{"formula": "YAl2InN4", "sg": "C2/m", "xc": "PBEsol", "E_f [eV/atom]": -0.98}
{"formula": "tantalum(III) nitride", "sg": "I4_1md, #109", "case": "O at the N position, 1 in 18", "experiment": "undoped TaN (ε, hexagonal B35): band gap 0 eV (a metal, no gap)", "xc": "optPBE-vdW", "remark": "doubtful: the k-points may have missed a band edge, or a crossing of bands", "calculated largest E_g near the Fermi energy [eV]": 0.634, "calculated ε(lowest unoccupied) − ε(highest occupied) [eV]": 0.000}
{"formula": "KTl", "sg": "Cmce, #64", "case": "neutral vacant Tl site (4-fold site), 24-atom cell", "xc": "PBEsol", "calculated ε(lowest unoccupied) − ε(highest occupied) [eV]": 0.000}
{"formula": "In2Ni", "sg": "Fm-3m, #225", "xc": "LDA", "calculated bandgap [eV]": 0.00}